DFT results

| Crystal | Symmetry | Case | Functional | Remark | Result |
|---|---|---|---|---|---|
| CaAuGa(100) slab | C2/m, no. 12 | 7.7 Å thick | r2SCAN meta-GGA | - | surface energy 1.1 J/m² |
| PtGaSi | P4/nmm | neutral Si vacancy, 24-atom cell | r²SCAN+rVV10+SOC | - | density of states within about 0.4 eV of the Fermi level 0.355 states/eV per atom |
| MgMn₂Cl₆ | C2/m, no. 12 | two-dimensional structure, 1 ML | PBEsol+DMFT | not the ground state | largest lasting moment of a d shell in the paramagnet 4.869 μB; largest instantaneous moment of a d shell 4.882 μB |
| baddeleyite titanium dioxide | - | Fe_Ti defect, on 1 of 16 sublattice sites | r²SCAN+rVV10 | - | substitution energy 6.7 eV |
| In₃AsS₃(010) slab | Cm, no. 8 | 6.1 Å thick | DFT (PBEsol) | - | computed band gap 1.0 eV |
| pentavanadium octasulfide | C2/m, no. 12 | Li_V defect (site 1 of 3), on 1 of 10 sublattice sites | DFT (PBEsol) | - | substitution energy 0.6 eV |
| KBr₂(010) slab | C2/m, no. 12 | 9.8 Å thick | HSE06 hybrid DFT | - | computed smallest direct gap 3.324 eV |
| In₃Al₂P₃Sb₂(010) slab | Cm, no. 8 | 4.2 Å thick | HSEsol | - | computed smallest direct gap 2.405 eV |
| Pt₇Cu | Fm3̄m, no. 225 | Au_Pt defect (next to 12 Pt), on 1 of 28 sublattice sites | r2SCAN meta-GGA | - | density of states within about 0.4 eV of the Fermi level 1.096 states/eV per atom |
| SnGe7Se7Te | Pmm2 | neutral Se interstitial, 32-atom cell | r2SCAN meta-GGA | - | largest shift of a host atom 1.171 Å |
| SiSn(110) slab | Pnnm, no. 58 | 9.8 Å film with H-terminated surfaces | HSEsol | - | computed smallest direct gap 1.710 eV |
| LaRh2P2 | I4/mmm | neutral Rh vacancy (5-fold site), 30-atom cell | HISS | - | density of states within about 0.4 eV of the Fermi level 0.292 states/eV per atom |
| trititanium aluminide | I4/mmm, no. 139 | neutral V_Al defect, 36 atoms/cell | r2SCAN meta-GGA | - | density of states within about 0.4 eV of the Fermi level 1.053 states/eV per atom |
| ZrMoSi(001) slab | Pnma, no. 62 | 8.2 Å thick | MS-B86bl | - | work function 3.9 eV |
| Ga₂AlAsSb₂ | P2, no. 3 | P_Sb defect (site 3 of 3), on 1 of 8 sublattice sites | HSE06 hybrid DFT | - | computed widest gap near the Fermi level 1.114 eV; computed gap between filled and empty levels 1.114 eV |
| GaAl₃As₂P₂ | Pm, no. 6 | - | PET-OMAD-S+D3(BJ) (machine-learned potential) | - | volume 21 Å³ per atom |
| YTiIr₂Al(100) slab | I4̄m2, no. 119 | 6.0 Å thick | DFT-LDA | - | computed band gap 0.0 eV |
| ZrPbO₄(110) slab | I4₁md, no. 109 | 4.9 Å thick | DFT (PBEsol) | - | computed band gap 1.3 eV |
| Mg₃AgCu₂(110) slab | P4/mmm, no. 123 | 6.6 Å thick | r²SCAN+SOC | - | work function 4.0 eV |
| Cd₅STe₄(100) slab | Imm2, no. 44 | 9.0 Å thick | WC | - | electron affinity 4.0 eV |
| Ni₂HfSi(001) slab | Pmma, no. 51 | 6.0 Å thick | SevenNet-l3i5 (machine-learned potential) | - | surface energy 2.2 J/m² |
| Y₄TeSSe₄ | Cm, no. 8 | - | DFT (PBEsol) | - | mean electron mass 0.35 electron masses |
| La₂MoO₅ | I4/m, no. 87 | Fe_Mo defect, on 1 of 4 sublattice sites | r2SCAN meta-GGA | - | substitution energy 1.8 eV |
| BaMg₂Bi₂(101) slab | I4/mmm, no. 139 | 13.2 Å thick | DFT (PBEsol) | - | ionization potential 4.3 eV |
| PdAuIn2 | P4/mmm | - | DFT-LDA | doubtful | density of states within about 0.4 eV of the Fermi level 0.278 states/eV per atom |
| RbTlI₂(101̄0) slab | R3̄m, no. 166 | 5.8 Å thick | DFT (PBEsol) | doubtful: a label or description may not fit the structure that was computed | ionization potential 5.3 eV |
| NaGaSi(112̄0) slab | P6₃/mmc, no. 194 | 8.2 Å thick | vdW-DF3-opt2 | - | ionization potential 4.2 eV |
| MoIr₄Cu₃Al₄(100) slab | C2, no. 5 | 8.1 Å thick | vdW-DF3-opt1 | doubtful: it includes the strain energy of another functional's geometry | surface energy 2.3 J/m² |
| Sr₂OsH₆ | Fm3̄m, no. 225 | - | HSE06 hybrid DFT | - | computed widest gap near the Fermi level 3.676 eV; computed gap between filled and empty levels 3.676 eV |
| YRh₃P | I4mm, no. 107 | Pt_Rh defect (12-fold site), on 1 of 15 sublattice sites | r2SCAN meta-GGA | - | substitution energy -0.3 eV |
| Cs2CaClI3 | Immm | (010) surface, 12.1 Å film | r2SCAN meta-GGA | - | electron affinity 1.3 eV |
| InGa₂Te₃ | Cm, no. 8 | - | r²SCAN+rVV10 | - | volume 32 Å³ per atom |